Within DFT-PBEsol, SnLaBa [I4/mmm] is found to have an atomic volume of 38.1 Å³ per atom.